Relaxed structures from a DFT study of interstitial H near the interface of HfSiO4 on Si(001)

They can include metastable forms and reference structures, such as a clean host or a free molecule. Learned potentials proposed many of the starting structures, and made any amorphous part.

A periodic cell (H5Hf19O88Si123, net moment 1 μB), relaxed in r2SCAN:
235
Lattice="10.8885 0 0 0 10.8885 0 -1.2979 0.0441 32.6726" pbc="T T T"
O 1.206 3.934 0.049
O 9.241 1.423 0.128
O 3.591 6.81 0.061
Si 0.251 5.219 0.443
Si 4.825 5.768 0.427
Si 5.628 10.242 0.431
Si 8.102 2.495 0.622
Si 7.432 8.644 0.606
Si 10.347 0.342 0.674
Si 2.28 2.88 0.732
Si 2.55 7.921 0.713
Si 9.328 4.177 1.716
Si 6.48 1.232 1.754
Si 6.452 6.867 1.777
Si 3.842 9.525 1.836
Si 3.844 4.144 1.89
Si 9.189 9.562 1.866
Si 1.041 1.407 2.026
Si 1.103 6.721 2.048
Si 5.189 2.678 3.137
Si 7.886 5.482 3.071
Si 10.556 8.166 3.207
Si 2.465 10.879 3.211
Si 7.855 0.017 3.264
Si 10.578 2.839 3.271
Si 5.121 8.142 3.26
Si 2.504 5.421 3.371
Si 6.562 4.079 4.482
Si 9.188 6.809 4.548
Si 3.804 1.376 4.559
Si 9.224 1.418 4.583
Si 1.079 9.518 4.553
Si 6.495 9.52 4.598
Si 1.077 4.093 4.667
Si 3.822 6.821 4.68
Si 5.142 0.009 5.938
Si 10.611 0.025 5.9
Si 7.877 2.76 5.937
Si 5.215 5.42 5.925
Si 10.571 5.478 5.941
Si 7.854 8.157 5.943
Si 2.439 2.698 5.963
Si 2.421 8.189 5.969
Si 1.072 1.347 7.323
Si 6.518 1.373 7.273
Si 3.819 4.081 7.276
Si 9.238 4.105 7.32
Si 1.047 6.827 7.297
Si 6.528 6.787 7.333
Si 9.238 9.544 7.252
Si 3.785 9.551 7.328
Si 5.168 2.721 8.632
Si 2.435 5.451 8.612
Si -0.312 8.193 8.631
Si 7.882 10.895 8.623
Si -0.288 2.729 8.672
Si 7.888 5.443 8.707
Si 5.151 8.168 8.673
Si 2.427 10.894 8.704
Si 3.827 1.39 10.015
Si 9.214 1.357 10.016
Si 6.51 4.046 10.03
Si 1.104 4.103 10.006
Si 3.763 6.798 10.009
Si 9.251 6.846 10.028
Si 1.03 9.517 10.021
Si 6.541 9.54 10.016
Si 5.129 5.416 11.344
Si 5.189 0.029 11.369
Si 7.847 2.675 11.415
Si 2.496 2.77 11.368
Si -0.258 5.481 11.352
Si 2.377 8.143 11.368
Si 7.888 8.188 11.408
Si -0.325 10.882 11.373
Si 1.109 1.372 12.618
Si 9.248 4.106 12.646
Si 3.768 9.55 12.628
Si 6.497 6.758 12.673
Si 3.831 4.11 12.815
Si 1.065 6.794 12.809
Si 9.227 9.551 12.813
Si 6.489 1.333 12.861
Si -0.197 2.779 13.911
Si 5.019 8.081 13.917
Si 2.45 0.033 13.991
Si 7.854 5.394 14.024
Si 5.162 2.751 14.236
Si 2.467 5.467 14.195
Si -0.305 8.17 14.159
Si 7.894 10.893 14.248
H 5.923 8.98 14.798
Si 9.359 1.494 15.281
Si 1.076 4.036 15.425
Si 9.085 6.824 15.405
Si 1.162 9.573 15.4
Si 3.702 1.356 15.49
Si 3.84 6.874 15.537
Si 6.609 4.093 15.578
Si 6.97 9.828 16.193
Si -0.114 0.212 16.601
Si -0.49 5.317 16.572
Si 5.642 5.929 16.688
Si 8.375 2.989 16.794
Si 2.775 8.572 16.819
Si 2.048 2.434 16.891
Si 7.372 7.571 16.911
Si 4.97 10.846 16.882
O 9.376 4.224 17.255
O 0.931 1.269 17.371
O 3.908 9.665 17.531
H 9.995 10.357 17.619
O 0.316 6.225 17.651
O 5.278 0.957 18.149
O 8.215 2.061 18.096
H 5.24 5.592 18.077
O 2.106 8.239 18.278
O 2.397 2.978 18.376
O 7.671 7.438 18.52
Hf 0.586 7.195 19.298
O 3.127 0.66 19.677
Si 4.75 1.043 19.661
O -0.317 0.468 19.841
O 9.908 8.577 19.774
Hf 3.199 9.43 19.898
Hf 8.833 1.737 19.957
Hf 1.512 2.117 19.994
O 9.841 5.898 20.027
O 4.166 7.752 20.106
O -0.122 3.272 20.153
O 7.512 0.392 20.299
O 5.077 2.467 20.316
O 4.336 5.064 20.271
O 1.951 6.272 20.298
O 1.267 9.228 20.333
O 8.322 3.656 20.448
Hf 8.255 7.28 20.39
Si -0.234 9.857 20.508
O 5.198 10.552 20.468
Si 9.714 4.4 20.733
Si 3.513 6.39 20.738
O 2.675 3.208 21.111
Si 4.218 3.652 21.051
O 7.59 8.988 21.271
Si 6.62 10.367 21.436
O 7.046 6.224 21.679
O 1.374 0.97 21.901
O 9.323 1.672 22.108
O 3.159 9.776 22.06
O -0.628 9.915 22.071
O 9.943 4.735 22.312
O 3.59 6.59 22.32
O 9.289 7.368 22.373
O 4.868 3.919 22.544
O 5.727 9.251 22.604
Si 2.656 0.311 22.722
O 6.908 0.572 22.651
O 3.824 1.371 22.926
Si 8.008 1.675 23.122
Si 9.651 6.038 23.244
Hf 7.33 8.012 23.203
Hf -0.192 0.406 23.319
Hf 6.545 5.048 23.349
Hf 4.118 8.204 23.327
O 7.316 3.112 23.37
O 5.721 6.974 23.906
O 2.069 8.001 24.031
O 8.242 5.903 24.08
O 1.843 10.91 24.11
Hf 4.565 2.687 24.219
O 0.038 6.181 24.201
O 8.894 1.004 24.353
O 7.825 9.151 24.668
Si 1.337 6.823 24.893
O 5.668 1.297 25.021
O -0.242 10.028 24.958
O 5.617 4.386 25.187
O 2.439 5.671 25.223
O 3.969 9.22 25.166
O 2.998 3.115 25.342
Hf 1.738 9.437 25.727
Hf 8.855 10.329 25.798
Si 2.518 4.394 26.216
O 0.957 7.685 26.212
Si 5.904 1.094 26.585
Si 4.528 9.263 26.691
O 7.444 0.689 26.922
O 1.057 4.282 26.937
O -1.057 1.182 26.95
O 5.648 8.153 27.06
O 5.068 10.719 27.093
Hf 5.704 4.418 27.226
O 1.204 10.631 27.224
O 5.606 2.489 27.307
O 8.975 9.176 27.403
O 3.577 4.612 27.455
O 3.158 9.097 27.522
O 7.624 4.707 27.74
Si 0.206 0.779 27.82
O 1.131 2.018 28.395
O 5.187 6.141 28.65
Si 5.799 7.648 28.62
Hf 8.406 1.099 28.681
Hf 0.596 4.093 28.784
O 9.566 3.203 28.896
Si 8.47 8.892 28.903
Si 8.643 4.596 28.991
O 7.383 7.677 28.995
O 3.539 0.847 29.054
O -0.927 5.609 29.057
O -0.591 0.303 29.184
O 5.247 3.806 29.543
O 7.838 10.267 29.468
Si 2.312 1.696 29.574
O 1.617 5.715 29.64
O 4.906 8.568 29.583
Hf 3.674 5.044 29.697
Hf 3.347 9.778 29.655
O 7.168 2.074 29.784
O -1.087 8.508 29.815
O 2.407 3.307 29.896
O 1.616 8.77 29.92
O 7.719 4.55 30.334
Si 6.543 3.399 30.429
Hf 0.174 7.015 30.392
O 1.579 0.665 30.602
Hf 0.197 10.097 30.733
O 3.98 5.381 31.586
O 3.849 10.26 31.554
O -0.955 6.097 31.714
H 6.558 8.285 31.91
O 6.103 3.187 31.961
O -1.046 10.787 32.033
O 0.4 8.421 32.052
H 1.69 2.219 32.317

A periodic cell (H5Hf19O88Si123, net moment 1 μB), relaxed in r2SCAN:
235
Lattice="10.8885 0 0 0 10.8885 0 -1.2979 0.0441 32.6726" pbc="T T T"
O 9.248 1.425 0.129
O 1.205 3.935 0.05
O 3.597 6.813 0.066
Si 0.256 5.227 0.434
Si 4.833 5.771 0.417
Si 5.63 10.243 0.421
Si 8.109 2.501 0.617
Si 7.435 8.646 0.601
Si 10.355 0.344 0.671
Si 2.281 2.882 0.729
Si 2.555 7.926 0.709
Si 6.483 1.235 1.744
Si 9.333 4.182 1.714
Si 6.455 6.871 1.775
Si 3.848 9.528 1.836
Si 3.848 4.147 1.882
Si 9.191 9.565 1.861
Si 1.043 1.412 2.028
Si 1.107 6.726 2.043
Si 5.19 2.679 3.131
Si 7.889 5.484 3.07
Si 10.557 8.168 3.203
Si 2.467 10.881 3.211
Si 7.855 0.02 3.258
Si 10.579 2.843 3.273
Si 5.127 8.146 3.262
Si 2.506 5.423 3.365
Si 6.561 4.081 4.477
Si 9.19 6.812 4.547
Si 1.078 9.521 4.549
Si 3.804 1.38 4.557
Si 9.222 1.419 4.58
Si 6.5 9.526 4.601
Si 1.08 4.097 4.667
Si 3.823 6.821 4.676
Si 5.141 0.015 5.941
Si 10.608 0.025 5.901
Si 7.872 2.761 5.936
Si 5.214 5.419 5.926
Si 10.572 5.483 5.944
Si 7.86 8.16 5.949
Si 2.44 2.702 5.967
Si 2.42 8.19 5.964
Si 1.068 1.348 7.319
Si 6.51 1.383 7.279
Si 3.818 4.085 7.283
Si 9.234 4.106 7.314
Si 1.051 6.831 7.298
Si 6.526 6.79 7.329
Si 9.245 9.544 7.264
Si 3.782 9.55 7.322
Si 2.437 5.46 8.624
Si 7.869 10.893 8.626
Si -0.295 2.729 8.672
Si 5.162 2.73 8.655
Si 7.885 5.446 8.707
Si -0.295 8.195 8.651
Si 5.142 8.166 8.677
Si 2.423 10.893 8.704
Si 3.815 1.382 10.02
Si 9.201 1.357 10.005
Si 1.099 4.105 9.999
Si 6.5 4.074 10.044
Si 3.762 6.806 10.03
Si 9.252 6.841 10.023
Si 1.058 9.514 10.046
Si 6.524 9.538 10.016
Si 7.833 2.681 11.41
Si 2.481 2.77 11.373
Si 5.132 5.448 11.393
Si -0.255 5.481 11.361
Si 2.416 8.16 11.434
Si 7.877 8.174 11.399
Si -0.336 10.881 11.365
Si 5.16 10.901 11.39
Si 1.09 1.365 12.605
Si 9.234 4.106 12.633
Si 6.484 6.818 12.731
Si 3.813 9.541 12.744
Si 6.467 1.337 12.837
Si 3.819 4.103 12.814
Si 1.063 6.795 12.819
Si 9.209 9.543 12.779
Si -0.248 2.746 13.917
Si 2.389 0.032 14.027
Si 7.84 5.382 14.027
Si 2.476 5.467 14.206
Si -0.34 8.17 14.159
Si 5.166 8.202 14.153
Si 7.823 10.839 14.208
Si 5.129 2.722 14.251
Si 9.291 1.435 15.264
Si 1.046 4.03 15.384
Si 9.065 6.816 15.399
Si 1.111 9.534 15.416
Si 3.64 1.365 15.513
Si 6.596 4.059 15.56
Si 3.849 6.854 15.566
H 3.741 9.536 15.687
Si 6.493 9.481 15.685
Si -0.173 0.178 16.586
Si -0.498 5.311 16.568
Si 5.615 5.844 16.717
Si 8.361 2.96 16.786
Si 2.89 8.675 16.772
Si 1.98 2.44 16.884
Si 7.312 7.529 16.891
Si 4.853 10.764 16.874
O 9.368 4.201 17.213
O 0.871 1.262 17.305
O 0.314 6.205 17.637
H 9.927 10.365 17.628
O 3.952 9.67 17.828
O 5.348 0.906 18.091
O 8.224 2.051 18.096
H 5.262 5.471 18.109
O 2.12 8.265 18.229
O 2.331 2.983 18.36
O 7.648 7.54 18.491
Hf 0.64 7.244 19.245
Si 4.79 1.049 19.6
O 3.157 0.706 19.667
O -0.283 0.492 19.838
O 9.936 8.6 19.751
Hf 3.231 9.441 19.867
Hf 8.865 1.759 19.962
Hf 1.535 2.129 20.026
O 9.836 5.924 19.989
O 5.107 2.493 20.236
O -0.104 3.293 20.15
O 4.171 7.761 20.163
O 7.545 0.417 20.301
O 4.343 5.087 20.263
O 1.948 6.287 20.289
O 1.292 9.25 20.322
O 8.34 3.675 20.434
Hf 8.28 7.317 20.359
Si -0.204 9.875 20.497
O 5.225 10.585 20.461
Si 9.73 4.434 20.707
Si 3.504 6.394 20.758
Si 4.26 3.659 21.017
O 2.715 3.224 21.11
O 7.612 9.015 21.258
Si 6.637 10.394 21.427
O 7.077 6.248 21.649
O 1.396 0.989 21.915
O 9.349 1.691 22.111
O 3.183 9.797 22.077
O -0.604 9.934 22.06
O 9.965 4.768 22.286
O 3.57 6.569 22.346
O 9.31 7.398 22.348
O 4.924 3.917 22.506
O 6.927 0.595 22.647
O 5.748 9.27 22.593
Si 2.681 0.326 22.732
O 3.844 1.392 22.927
Si 8.031 1.692 23.122
Si 9.673 6.068 23.218
Hf 7.348 8.034 23.178
Hf -0.172 0.418 23.316
Hf 6.575 5.073 23.317
Hf 4.123 8.219 23.295
O 7.347 3.133 23.373
O 5.74 6.984 23.869
O 2.078 8.024 24.025
O 1.863 0.046 24.121
O 8.265 5.93 24.055
Hf 4.602 2.711 24.196
O 0.055 6.202 24.184
O 8.913 1.013 24.352
O 7.841 9.157 24.661
Si 1.352 6.84 24.882
O 5.7 1.323 25.009
O -0.225 10.035 24.955
O 5.644 4.413 25.171
O 2.454 5.689 25.216
O 3.99 9.216 25.151
O 3.034 3.137 25.326
Hf 1.753 9.449 25.719
Hf 8.869 10.334 25.788
Si 2.541 4.408 26.201
O 0.974 7.696 26.206
Si 5.922 1.112 26.571
Si 4.549 9.276 26.673
O 7.456 0.694 26.918
O -1.042 1.189 26.948
O 1.081 4.285 26.925
O 5.673 8.174 27.058
O 5.073 10.741 27.068
Hf 5.725 4.437 27.201
O 1.215 10.624 27.236
O 5.632 2.507 27.299
O 3.597 4.626 27.446
O 8.989 9.188 27.401
O 3.183 9.107 27.515
O 7.641 4.725 27.732
Si 0.219 0.783 27.817
O 1.145 2.023 28.389
O 5.204 6.154 28.64
Si 5.815 7.661 28.615
Hf 8.417 1.107 28.672
Hf 0.612 4.101 28.769
O 9.582 3.217 28.885
Si 8.483 8.904 28.898
Si 8.659 4.609 28.982
O 7.398 7.688 28.997
O 3.553 0.853 29.053
O -0.911 5.622 29.051
O -0.581 0.315 29.185
O 5.261 3.816 29.544
O 7.85 10.277 29.467
Si 2.325 1.703 29.568
O 1.631 5.724 29.631
O 4.92 8.576 29.583
Hf 3.357 9.78 29.635
Hf 3.693 5.053 29.681
O 7.186 2.084 29.784
O -1.074 8.519 29.813
O 2.421 3.316 29.886
O 1.624 8.776 29.913
O 7.736 4.562 30.328
Si 6.56 3.41 30.423
Hf 0.187 7.022 30.377
O 1.589 0.677 30.599
Hf 0.21 10.107 30.726
O 3.851 10.26 31.548
O 3.988 5.391 31.578
O -0.94 6.105 31.709
H 6.564 8.281 31.908
O 6.12 3.199 31.957
O 0.413 8.428 32.048
O -1.03 10.79 32.037
H 1.689 2.218 32.315

A periodic cell (H5Hf19O88Si123, charge +1), relaxed in r2SCAN:
235
Lattice="10.8885 0 0 0 10.8885 0 -1.2979 0.0441 32.6726" pbc="T T T"
O 9.239 1.421 0.139
O 1.198 3.926 0.057
O 3.592 6.807 0.075
Si 0.249 5.217 0.44
Si 4.826 5.764 0.427
Si 5.624 10.236 0.435
Si 8.099 2.496 0.623
Si 7.429 8.64 0.608
Si 10.346 0.34 0.679
Si 2.275 2.873 0.733
Si 2.548 7.918 0.717
Si 6.474 1.229 1.75
Si 9.326 4.176 1.719
Si 6.45 6.865 1.783
Si 3.84 9.521 1.844
Si 3.841 4.139 1.888
Si 9.184 9.559 1.867
Si 1.037 1.405 2.034
Si 1.099 6.717 2.048
Si 5.185 2.674 3.134
Si 7.886 5.481 3.075
Si 10.551 8.161 3.205
Si 2.462 10.875 3.215
Si 7.847 0.015 3.26
Si 10.575 2.839 3.276
Si 5.12 8.14 3.267
Si 2.5 5.415 3.368
Si 6.558 4.074 4.478
Si 1.073 9.513 4.55
Si 3.799 1.376 4.561
Si 9.213 1.416 4.577
Si 9.187 6.808 4.553
Si 6.495 9.522 4.605
Si 1.075 4.093 4.673
Si 3.816 6.814 4.678
Si 5.139 0.013 5.94
Si 10.595 0.02 5.887
Si 7.875 2.762 5.936
Si 5.209 5.41 5.919
Si 10.57 5.48 5.949
Si 2.437 2.699 5.967
Si 2.413 8.18 5.965
Si 7.856 8.158 5.951
Si 1.045 1.348 7.301
Si 6.512 1.384 7.277
Si 3.816 4.083 7.285
Si 9.234 4.105 7.323
Si 1.047 6.825 7.31
Si 6.525 6.774 7.32
Si 3.778 9.545 7.314
Si 9.245 9.543 7.264
Si 7.883 0.02 8.616
Si 5.176 2.737 8.648
Si 2.436 5.451 8.626
Si -0.29 2.732 8.673
Si 7.885 5.446 8.71
Si 5.132 8.141 8.652
Si -0.305 8.192 8.653
Si 2.385 10.876 8.664
Si 3.755 1.407 9.953
Si 9.219 1.356 10.019
Si 1.105 4.101 10.016
Si 3.761 6.797 10.033
Si 9.247 6.841 10.038
Si 1.046 9.511 10.049
Si 6.572 9.488 9.97
Si 6.495 4.09 10.061
Si 4.955 10.688 11.141
Si 7.896 2.743 11.397
Si 2.491 2.769 11.391
Si -0.249 5.487 11.361
Si 5.138 5.469 11.407
Si 2.385 8.126 11.416
Si 7.886 8.173 11.429
Si -0.316 10.888 11.374
H 5.661 0.8 12.166
Si 1.098 1.374 12.631
Si 9.268 4.138 12.682
Si 3.772 9.492 12.744
Si 3.836 4.12 12.828
Si 1.057 6.783 12.835
Si 6.492 6.821 12.772
Si 9.239 9.55 12.793
Si 6.71 1.572 13.078
Si -0.218 2.761 13.937
Si 2.437 0.05 14.009
Si 7.856 5.41 14.064
Si 2.471 5.466 14.215
Si -0.321 8.169 14.172
Si 5.176 8.234 14.153
Si 5.144 2.815 14.328
Si 7.895 10.829 14.265
Si 9.335 1.468 15.318
Si 1.058 4.037 15.439
Si 1.151 9.565 15.406
Si 3.671 1.377 15.52
Si 9.09 6.83 15.453
Si 6.616 4.122 15.642
Si 3.848 6.877 15.566
Si 6.515 9.496 15.707
Si -0.125 0.19 16.621
Si -0.489 5.312 16.606
Si 8.367 2.976 16.832
Si 5.616 5.914 16.759
Si 2.729 8.536 16.843
Si 4.898 10.794 16.843
Si 2.013 2.443 16.91
Si 7.33 7.558 16.916
O 9.375 4.209 17.272
O 0.91 1.262 17.371
O 3.854 9.64 17.512
H 9.974 10.331 17.629
O 0.336 6.2 17.677
O 5.359 0.819 18.124
O 8.215 2.029 18.112
H 5.236 5.556 18.146
O 2.059 8.23 18.297
O 2.378 2.977 18.386
O 7.639 7.554 18.519
Hf 0.581 7.171 19.338
O 3.15 0.641 19.627
Si 4.783 0.999 19.625
O 9.91 8.567 19.788
O -0.31 0.446 19.85
Hf 8.841 1.713 19.985
Hf 1.521 2.102 20.021
O 9.814 5.885 20.014
Hf 3.194 9.422 19.952
O 4.156 7.733 20.077
O 5.091 2.448 20.24
O -0.11 3.263 20.162
O 7.503 0.384 20.315
O 4.343 5.046 20.258
O 1.954 6.249 20.325
O 8.325 3.635 20.446
Hf 8.242 7.289 20.396
O 1.265 9.201 20.377
Si -0.233 9.841 20.533
O 5.197 10.536 20.489
Si 9.712 4.388 20.731
Si 3.525 6.372 20.738
Si 4.252 3.623 21.025
O 2.708 3.179 21.112
O 7.599 8.989 21.294
Si 6.619 10.361 21.464
O 7.045 6.223 21.669
O 1.391 0.948 21.901
O 9.332 1.661 22.116
O 3.169 9.762 22.076
O -0.633 9.909 22.091
O 9.949 4.73 22.306
O 3.629 6.581 22.316
O 9.298 7.359 22.357
O 4.91 3.882 22.514
O 5.734 9.243 22.623
Si 2.669 0.3 22.74
O 6.914 0.573 22.669
O 3.84 1.355 22.924
Si 8.022 1.67 23.138
Si 9.662 6.034 23.236
Hf 7.348 8.003 23.22
Hf -0.181 0.395 23.341
O 7.349 3.115 23.383
Hf 6.555 5.035 23.351
Hf 4.138 8.184 23.354
O 5.738 6.964 23.924
O 2.086 7.991 24.035
O 8.25 5.91 24.07
O 1.852 10.907 24.124
Hf 4.57 2.682 24.216
O 0.049 6.181 24.19
O 8.91 0.997 24.364
O 7.836 9.15 24.674
Si 1.348 6.814 24.893
O 5.674 1.301 25.025
O -0.233 10.018 24.97
O 5.62 4.38 25.175
O 2.447 5.659 25.217
O 3.977 9.217 25.178
O 3.004 3.105 25.338
Hf 1.748 9.426 25.745
Hf 8.863 10.322 25.816
Si 2.523 4.384 26.214
O 0.968 7.671 26.214
Si 5.91 1.096 26.59
Si 4.537 9.267 26.702
O 7.448 0.683 26.926
O 1.061 4.275 26.934
O -1.053 1.172 26.956
O 5.659 8.161 27.073
O 5.066 10.727 27.098
Hf 5.709 4.421 27.224
O 1.201 10.613 27.243
O 5.621 2.493 27.31
O 8.976 9.164 27.414
O 3.582 4.604 27.454
O 3.164 9.094 27.53
O 7.625 4.715 27.741
Si 0.208 0.773 27.829
O 1.136 2.013 28.396
O 5.184 6.141 28.649
Si 5.8 7.647 28.631
Hf 8.405 1.099 28.687
Hf 0.598 4.09 28.781
O 9.568 3.206 28.892
Si 8.468 8.889 28.914
Si 8.646 4.599 28.991
O 7.382 7.674 29.014
O 3.544 0.842 29.061
O -0.923 5.611 29.059
O -0.593 0.306 29.195
O 5.251 3.807 29.544
O 7.837 10.267 29.473
Si 2.316 1.692 29.577
O 1.62 5.713 29.639
O 4.903 8.564 29.594
Hf 3.676 5.042 29.696
Hf 3.343 9.773 29.658
O 7.171 2.073 29.795
O -1.087 8.509 29.826
O 2.409 3.304 29.898
O 1.611 8.763 29.924
O 7.723 4.552 30.336
Si 6.547 3.402 30.431
Hf 0.177 7.013 30.386
O 1.582 0.66 30.603
Hf 0.197 10.095 30.737
O 3.981 5.38 31.588
O 3.841 10.254 31.563
O -0.951 6.096 31.717
H 6.557 8.276 31.914
O 6.106 3.194 31.966
O -1.041 10.785 32.045
O 0.402 8.419 32.059
H 1.681 2.207 32.32

A periodic cell (H5Hf19O88Si123, charge +1), relaxed in r2SCAN:
235
Lattice="10.8885 0 0 0 10.8885 0 -1.2979 0.0441 32.6726" pbc="T T T"
O 9.255 1.431 0.134
O 1.221 3.938 0.052
O 3.61 6.818 0.072
Si 0.267 5.224 0.441
Si 4.842 5.774 0.427
Si 5.643 10.247 0.435
Si 8.115 2.504 0.622
Si 7.45 8.65 0.604
Si 10.361 0.35 0.678
Si 2.297 2.883 0.73
Si 2.564 7.927 0.714
Si 9.346 4.181 1.717
Si 6.496 1.236 1.754
Si 6.472 6.873 1.776
Si 3.86 9.529 1.841
Si 3.861 4.148 1.888
Si 9.204 9.567 1.866
Si 1.058 1.413 2.029
Si 1.121 6.723 2.048
Si 5.206 2.683 3.134
Si 7.907 5.488 3.07
Si 10.574 8.171 3.204
Si 2.483 10.885 3.212
Si 7.872 0.022 3.263
Si 10.597 2.845 3.272
Si 5.145 8.148 3.261
Si 2.523 5.424 3.369
Si 6.582 4.083 4.476
Si 9.209 6.814 4.546
Si 1.098 9.522 4.549
Si 3.823 1.383 4.559
Si 9.244 1.42 4.58
Si 6.518 9.527 4.603
Si 1.098 4.097 4.668
Si 3.844 6.823 4.676
Si 5.161 0.018 5.938
Si 10.633 0.029 5.896
Si 7.897 2.764 5.93
Si 5.237 5.422 5.92
Si 10.593 5.484 5.939
Si 7.882 8.164 5.944
Si 2.46 2.704 5.965
Si 2.445 8.194 5.96
Si 1.091 1.35 7.32
Si 6.54 1.382 7.273
Si 3.843 4.087 7.277
Si 9.259 4.106 7.31
Si 1.079 6.828 7.291
Si 6.548 6.793 7.322
Si 9.272 9.546 7.257
Si 3.803 9.558 7.322
Si 7.906 0.011 8.615
Si 5.187 2.728 8.637
Si 2.459 5.455 8.614
Si -0.258 8.203 8.633
Si 2.447 0.011 8.701
Si -0.269 2.733 8.666
Si 7.909 5.45 8.691
Si 5.169 8.172 8.66
Si 3.842 1.393 10.015
Si 9.234 1.36 10.008
Si 1.127 4.101 10
Si 6.54 4.061 10.028
Si 3.78 6.819 10.008
Si 9.3 6.832 9.998
Si 1.08 9.521 10.044
Si 6.552 9.546 9.998
Si 5.11 5.411 11.343
Si 5.215 0.039 11.364
Si 7.871 2.685 11.405
Si 2.51 2.771 11.372
Si -0.226 5.475 11.35
Si 2.425 8.146 11.414
Si 7.958 8.216 11.351
Si -0.302 10.888 11.366
Si 6.734 6.591 12.507
Si 1.129 1.363 12.622
Si 9.309 4.067 12.639
Si 3.817 9.581 12.673
Si 6.498 1.357 12.836
Si 3.834 4.109 12.834
Si 1.075 6.796 12.814
Si 9.251 9.557 12.803
H 6.026 7.488 13.66
Si -0.189 2.732 13.935
Si 2.45 0.04 14.012
Si 7.936 5.325 14.05
Si 5.161 2.739 14.238
Si 2.466 5.475 14.2
Si -0.309 8.166 14.157
Si 7.853 10.871 14.2
Si 4.98 8.457 14.354
Si 9.315 1.457 15.29
Si 1.056 4.048 15.433
Si 9.085 6.836 15.422
Si 1.142 9.568 15.399
Si 3.664 1.398 15.511
Si 6.601 4.071 15.576
Si 3.798 6.865 15.617
Si 6.547 9.568 15.762
Si -0.144 0.194 16.602
Si -0.5 5.323 16.595
Si 5.627 5.887 16.708
Si 8.364 2.971 16.806
Si 2.002 2.45 16.905
Si 7.322 7.555 16.895
Si 2.701 8.566 16.867
Si 4.88 10.836 16.865
O 9.361 4.215 17.246
O 0.893 1.269 17.343
O 3.837 9.667 17.518
H 9.976 10.329 17.622
O 0.313 6.217 17.672
O 5.331 0.86 18.144
O 8.214 2.037 18.099
H 5.266 5.516 18.098
O 2.026 8.27 18.316
O 2.358 2.974 18.388
O 7.634 7.535 18.497
Hf 0.558 7.18 19.34
O 3.13 0.655 19.649
Si 4.761 1.019 19.647
O 9.892 8.58 19.785
O -0.319 0.455 19.852
Hf 8.829 1.723 19.977
Hf 1.507 2.119 20.033
O 9.797 5.893 20.012
Hf 3.169 9.44 19.975
O 4.139 7.752 20.066
O -0.128 3.275 20.16
O 7.491 0.394 20.31
O 5.073 2.465 20.264
O 4.333 5.063 20.257
O 1.943 6.259 20.313
O 8.307 3.643 20.441
Hf 8.223 7.296 20.388
O 1.245 9.202 20.41
Si -0.252 9.85 20.539
O 5.182 10.552 20.498
Si 9.693 4.397 20.73
Si 3.513 6.39 20.729
Si 4.235 3.647 21.036
O 2.689 3.206 21.12
O 7.581 8.996 21.282
Si 6.608 10.372 21.462
O 7.034 6.232 21.665
O 1.379 0.963 21.912
O 9.321 1.676 22.112
O 3.16 9.78 22.089
O -0.66 9.926 22.096
O 9.932 4.739 22.304
O 3.614 6.605 22.307
O 9.287 7.37 22.346
O 4.892 3.908 22.525
O 5.726 9.254 22.624
O 6.906 0.582 22.667
Si 2.659 0.319 22.752
O 3.831 1.375 22.928
Si 8.013 1.681 23.136
Si 9.653 6.048 23.23
Hf 7.341 8.015 23.217
Hf -0.193 0.408 23.345
O 7.333 3.125 23.38
Hf 6.548 5.048 23.354
Hf 4.132 8.197 23.358
O 5.73 6.974 23.921
O 2.081 8.005 24.037
O 1.844 0.035 24.134
O 8.243 5.928 24.067
Hf 4.57 2.695 24.224
O 0.044 6.196 24.178
O 8.901 1.011 24.364
O 7.832 9.162 24.669
Si 1.34 6.826 24.891
O 5.67 1.307 25.026
O -0.241 10.029 24.971
O 5.619 4.393 25.179
O 2.439 5.67 25.214
O 3.973 9.229 25.18
O 3.003 3.118 25.343
Hf 1.744 9.435 25.749
Hf 8.857 10.333 25.817
Si 2.521 4.398 26.216
O 0.958 7.68 26.213
Si 5.907 1.105 26.591
Si 4.534 9.274 26.704
O 7.446 0.697 26.928
O 1.06 4.288 26.937
O -1.054 1.181 26.955
O 5.657 8.167 27.071
O 5.069 10.733 27.1
Hf 5.71 4.431 27.23
O 1.197 10.62 27.245
O 5.613 2.503 27.308
O 8.974 9.175 27.412
O 3.582 4.621 27.453
O 3.161 9.103 27.53
O 7.628 4.721 27.741
Si 0.207 0.783 27.83
O 1.138 2.022 28.393
Si 5.802 7.656 28.631
Hf 8.406 1.109 28.69
O 5.189 6.15 28.651
Hf 0.6 4.099 28.784
O 9.569 3.213 28.894
Si 8.471 8.898 28.914
Si 8.649 4.608 28.992
O 7.385 7.683 29.011
O 3.55 0.853 29.055
O -0.92 5.619 29.059
O -0.592 0.318 29.197
O 5.254 3.816 29.543
O 7.84 10.275 29.474
Si 2.321 1.702 29.571
O 1.623 5.721 29.641
O 4.907 8.575 29.592
Hf 3.678 5.052 29.697
Hf 3.349 9.787 29.663
O 7.171 2.083 29.794
O -1.082 8.517 29.823
O 2.412 3.313 29.895
O 1.62 8.771 29.925
O 7.725 4.562 30.335
Si 6.549 3.412 30.433
Hf 0.182 7.022 30.388
O 1.591 0.664 30.597
Hf 0.204 10.102 30.734
O 3.992 5.386 31.587
O 3.857 10.27 31.562
O -0.942 6.103 31.717
H 6.579 8.29 31.91
O 6.114 3.202 31.968
O -1.03 10.792 32.043
O 0.412 8.427 32.059
H 1.704 2.219 32.316
